DFT results

amorphous Si3N4 with 4.3 NH2 and 4.3 NH per nm², reaction [CHO2]* + Ru(EtCp)2 → EtCp* + [CHO2]Ru(EtCp) (Ru(EtCp)2 = bis(ethylcyclopentadienyl)ruthenium) at a full inhibitor layer of HCOOH (bound by HCOOH + NH2* → CHO2* + NH3; 4.3 per nm²), 1.16 nm² cell, gas at 10 Pa by transition-state theory on r²SCAN+rVV10 (remark: not checked against measurements; a higher saddle may lie on the way; from a constrained structure, not a true saddle; its edge-sharing tetrahedra may be unusually reactive; one patch of a glass that a learned potential made; the slab has a lower form; with estimated vibrations) => log10 of the site-normalised net rate (s⁻¹) at 150 °C, parallel reactions not considered -39.4, log10 of the site-normalised net rate (s⁻¹) at 250 °C, parallel reactions not considered -32.2, log10 of the site-normalised net rate (s⁻¹) at 350 °C, parallel reactions not considered -27.2
AlN(0001) with three NH<sub>2</sub> and one NH<sub>3</sub> per four surface Al atoms, reaction RuCpEt(CO)2 → Ru(C5H5)Et(CO)* + CO (RuCpEt(CO)2 = dicarbonyl(cyclopentadienyl)(ethyl)ruthenium), supercell area 1.00 nm², p<sub>gas</sub> = 10 Pa by transition-state theory on ωB97M-V//r²SCAN+rVV10 (remark: r2SCAN+rVV10 missed its lab check on sticking probabilities; a lower path may exist; the polar slab has an unscreened field) => log10 of the site-normalised net rate (s⁻¹) at 150 °C, parallel reactions not considered -15.2, log10 of the site-normalised net rate (s⁻¹) at 250 °C, parallel reactions not considered -12.3, log10 of the site-normalised net rate (s⁻¹) at 350 °C, parallel reactions not considered -10.3, log10 of the site-normalised net rate (s⁻¹) at 450 °C, parallel reactions not considered -8.9
bare Mo(110), reaction MoO2Cl2 → MoO2Cl* + Cl* at a full inhibitor layer of (dimethylamino)trimethylsilane (bound by SiMe3(NMe2) → SiC5H14N* + ½ H2; 2.0 per nm²), less one molecule per cell,, 1.54 nm² cell, gas at 10 Pa by transition-state theory on optB88-vdW//r²SCAN+rVV10 (remark: not checked against measurements; the product can fall back, so it assumes a further step that takes 1 s; with estimated vibrations) => log10 of the site-normalised net rate (s⁻¹) at 250 °C, parallel reactions not considered -1.1, log10 of the site-normalised net rate (s⁻¹) at 400 °C, parallel reactions not considered -0.8, log10 of the site-normalised net rate (s⁻¹) at 550 °C, parallel reactions not considered -0.7
clean (001) surface of C54-TiSi<sub>2</sub>, reaction Ru(cymene)(chd) → C16H21Ru* + H* (by C-H scission; Ru(cymene)(chd) = (1,3-cyclohexadiene)(p-cymene)ruthenium), supercell area 1.57 nm², p<sub>gas</sub> = 10 Pa by transition-state theory on optB88-vdW//r²SCAN+rVV10 (remark: r2SCAN+rVV10 missed its lab check on sticking probabilities; a higher saddle may lie on the way; assumes that the H is carried off; the adsorbed molecule has a nearly broken bond; the slab has a lower form) => log10 of the site-normalised net rate (s⁻¹) at 150 °C, parallel reactions not considered 4.2, log10 of the site-normalised net rate (s⁻¹) at 250 °C, parallel reactions not considered 4.1, log10 of the site-normalised net rate (s⁻¹) at 350 °C, parallel reactions not considered 4.1, log10 of the site-normalised net rate (s⁻¹) at 450 °C, parallel reactions not considered 4.0
bare W(110), reaction HfCp(NMe2)3 → C11H22HfN3* + H* (by C-H scission; HfCp(NMe2)3 = (cyclopentadienyl)tris(dimethylamido)hafnium) at a full inhibitor layer of trimethylamine (bound by NMe3 → C3H8N* + ½ H2; 3.4 per nm²), less one molecule per cell,, 1.48 nm² cell, gas at 10 Pa by transition-state theory on optB88-vdW//r²SCAN+rVV10 (remark: not checked against measurements; assumes that the H is carried off; with estimated vibrations) => log10 of the site-normalised net rate (s⁻¹) at 150 °C, parallel reactions not considered -4.0, log10 of the site-normalised net rate (s⁻¹) at 250 °C, parallel reactions not considered -4.6, log10 of the site-normalised net rate (s⁻¹) at 350 °C, parallel reactions not considered -5.0
amorphous SiO2 with 4.1 OH per nm², reaction PhCOOH → C7H5O2* + H* (by O-H scission, opening one of the surface's Si-O bonds; PhCOOH = benzoic acid), 1.45 nm² cell, gas at 10 Pa by transition-state theory on optB88-vdW//r²SCAN+rVV10 (remark: r2SCAN+rVV10 missed its lab check on sticking probabilities; one patch of a glass that a learned potential made; the product can fall back, so it assumes a further step that takes 1 s; the slab has a lower form; with estimated vibrations) => log10 of the site-normalised net rate (s⁻¹) at 150 °C, parallel reactions not considered -9.4, log10 of the site-normalised net rate (s⁻¹) at 250 °C, parallel reactions not considered -7.7, log10 of the site-normalised net rate (s⁻¹) at 350 °C, parallel reactions not considered -8.5, log10 of the site-normalised net rate (s⁻¹) at 450 °C, parallel reactions not considered -9.2
bare TiN(100), reaction MoO2Cl2 → MoO2Cl* + Cl* at a full inhibitor layer of hexamethyldisilazane (bound by SiMe3(NHSiMe3) → Si2C6H18N* + ½ H2; 1.7 per nm²), less one molecule per cell,, 1.78 nm² cell, gas at 10 Pa by transition-state theory on optB88-vdW//r²SCAN+rVV10 (remark: not checked against measurements; its electronic state is in doubt; the product can fall back, so it assumes a further step that takes 1 s; with estimated vibrations) => log10 of the site-normalised net rate (s⁻¹) at 250 °C, parallel reactions not considered -3.5, log10 of the site-normalised net rate (s⁻¹) at 400 °C, parallel reactions not considered -2.5, log10 of the site-normalised net rate (s⁻¹) at 550 °C, parallel reactions not considered -1.9
bare Cu(111), reaction Hf(NMe2)4 → C8H23HfN4* + H* (by C-H scission; Hf(NMe2)4 = tetrakis(dimethylamido)hafnium) at a full inhibitor layer of ethanol (bound by EtOH → C2H5O* + ½ H2; 4.7 per nm²), 1.48 nm² cell, gas at 10 Pa by transition-state theory on rev-vdW-DF2//r²SCAN+rVV10 (remark: not checked against measurements; a product has no bond to the surface, and might desorb; assumes that the H is carried off; no saddle was found; the inhibitors move aside, over an unknown barrier; the products lie above the transition state; with estimated vibrations) => log10 of the site-normalised net rate (s⁻¹) at 150 °C, parallel reactions not considered -15.7, log10 of the site-normalised net rate (s⁻¹) at 250 °C, parallel reactions not considered -13.7, log10 of the site-normalised net rate (s⁻¹) at 350 °C, parallel reactions not considered -12.2
pristine Ru(0001), reaction Ru(chd)(CO)3 → Ru(chd)(CO)3* (between the inhibitors; Ru(chd)(CO)3 = tricarbonyl(1,3-cyclohexadiene)ruthenium) at a full inhibitor layer of bis(dimethylamino)dimethylsilane (bound by SiMe2(NMe2)2 → SiC6H17N2* + ½ H2; 1.9 per nm²), supercell area 1.57 nm², p<sub>gas</sub> = 10 Pa by transition-state theory on optB88-vdW//r²SCAN+rVV10 (remark: not checked against measurements; from a constrained structure, not a true saddle; the inhibitors move aside, over an unknown barrier; the top may be a constrained point on the way into the layer; with estimated vibrations) => log10 of the site-normalised net rate (s⁻¹) at 150 °C, parallel reactions not considered -5.6, log10 of the site-normalised net rate (s⁻¹) at 250 °C, parallel reactions not considered -4.9, log10 of the site-normalised net rate (s⁻¹) at 350 °C, parallel reactions not considered -4.6
bare amorphous HfO2, reaction [C4H9S]* + MoCl5 → Cl* + [C4H9S]MoCl4 at a full inhibitor layer of butanethiol (bound by BuSH → C4H9S* + H*; 0.8 per nm²), 1.19 nm² cell, gas at 10 Pa by transition-state theory on rev-vdW-DF2//r²SCAN+rVV10 (remark: not checked against measurements; one patch of a glass that a learned potential made; with estimated vibrations) => log10 of the site-normalised net rate (s⁻¹) at 250 °C, parallel reactions not considered 1.9, log10 of the site-normalised net rate (s⁻¹) at 400 °C, parallel reactions not considered 3.9, log10 of the site-normalised net rate (s⁻¹) at 550 °C, parallel reactions not considered 4.0
a-Al<sub>2</sub>O<sub>3</sub> slab with 7.2 surface OH per nm², reaction Mo(CO)6 → Mo(CO)5* + CO at a full inhibitor layer of isopropanol (bound by iPrOH + OH* → C3H7O* + H2O; 3.6 per nm²), less one molecule per cell,, supercell area 1.11 nm², p<sub>gas</sub> = 10 Pa by transition-state theory on HSE06-D3(BJ)//r²SCAN+rVV10 (remark: not checked against measurements; one patch of a glass that a learned potential made; the slab has a lower form; with estimated vibrations) => log10 of the site-normalised net rate (s⁻¹) at 150 °C, parallel reactions not considered -11.8, log10 of the site-normalised net rate (s⁻¹) at 250 °C, parallel reactions not considered -9.6, log10 of the site-normalised net rate (s⁻¹) at 350 °C, parallel reactions not considered -8.0
pristine Co(0001), reaction MoCl5 → MoCl4* + Cl* at a full inhibitor layer of aniline (bound by aniline → C6H6N* + ½ H2; 2.0 per nm²), less one molecule per cell,, supercell area 1.47 nm², p<sub>gas</sub> = 10 Pa by transition-state theory on optB88-vdW//r²SCAN+rVV10 (remark: not checked against measurements; an unconfirmed saddle; its electronic state is in doubt; the product can fall back, so it assumes a further step that takes 1 s; with estimated vibrations) => log10 of the site-normalised net rate (s⁻¹) at 250 °C, parallel reactions not considered 3.4, log10 of the site-normalised net rate (s⁻¹) at 400 °C, parallel reactions not considered 2.7, log10 of the site-normalised net rate (s⁻¹) at 550 °C, parallel reactions not considered 2.2
Co native oxide surface model: wurtzite CoO(0001), 5.7 OH/nm², all bridging, reaction HfCl4 → HfCl3* + Cl* at a full inhibitor layer of acetylacetone (enol) (bound by Hacac + OH* → C5H7O2* + H2O; 2.8 per nm²), supercell area 1.40 nm², p<sub>gas</sub> = 10 Pa by transition-state theory on r²SCAN+rVV10 (remark: not checked against measurements; an unconfirmed saddle; other bonds change too; the product can fall back, so it assumes a further step that takes 1 s; with estimated vibrations) => log10 of the site-normalised net rate (s⁻¹) at 150 °C, parallel reactions not considered 3.9, log10 of the site-normalised net rate (s⁻¹) at 250 °C, parallel reactions not considered 3.5, log10 of the site-normalised net rate (s⁻¹) at 350 °C, parallel reactions not considered 3.2
Cu2O(100) with 5.6 bridging OH per nm² (a model of copper's native oxide), reaction O-H* + HfCl4 → O-HfCl3* + HCl at a full inhibitor layer of acetylacetone (enol) (bound by Hacac + OH* → C5H7O2* + H2O; 2.8 per nm²), 1.43 nm² cell, gas at 10 Pa by transition-state theory on rev-vdW-DF2//r²SCAN+rVV10 (remark: not checked against measurements; with estimated vibrations) => log10 of the site-normalised net rate (s⁻¹) at 150 °C, parallel reactions not considered -10.9, log10 of the site-normalised net rate (s⁻¹) at 250 °C, parallel reactions not considered -9.0, log10 of the site-normalised net rate (s⁻¹) at 350 °C, parallel reactions not considered -7.6
OH- and H-passivated Si(100)-(2×1) with one of each on every dimer and the OH groups lined up on a single side of the row, reaction O-H* + MoO2Cl2 → O-MoOCl2(OH)*, supercell area 1.18 nm², p<sub>gas</sub> = 10 Pa by transition-state theory on HSE06-D3(BJ)//r²SCAN+rVV10 (remark: r2SCAN+rVV10 missed its lab check on sticking probabilities; a higher saddle may lie on the way; an unconfirmed saddle; from a constrained structure, not a true saddle; the product can fall back, so it assumes a further step that takes 1 s; with estimated vibrations) => log10 of the site-normalised net rate (s⁻¹) at 150 °C, parallel reactions not considered -3.5, log10 of the site-normalised net rate (s⁻¹) at 250 °C, parallel reactions not considered -4.7, log10 of the site-normalised net rate (s⁻¹) at 350 °C, parallel reactions not considered -6.2, log10 of the site-normalised net rate (s⁻¹) at 450 °C, parallel reactions not considered -7.3
amorphous TiO2 with 4.1 OH per nm², carrying the product of O-H* + MoF6 → O-MoF5* + HF (with that O pulled off the surface in the product's settled form), reaction MoOF5* + H2 → MoHOF4* + HF, 1.46 nm² cell, gas at 10 Pa by transition-state theory on optB88-vdW//r²SCAN+rVV10 (remark: not checked against measurements; one patch of a glass that a learned potential made; the adsorbed and transition states count from slightly different forms of the surface; the precursor's own reaction is doubtful; the reference surface relaxed to a lower form; the surface rearranged as it relaxed) => log10 of the site-normalised net rate (s⁻¹) at 150 °C, parallel reactions not considered -16.1, log10 of the site-normalised net rate (s⁻¹) at 250 °C, parallel reactions not considered -12.5, log10 of the site-normalised net rate (s⁻¹) at 350 °C, parallel reactions not considered -10.1, log10 of the site-normalised net rate (s⁻¹) at 450 °C, parallel reactions not considered -8.3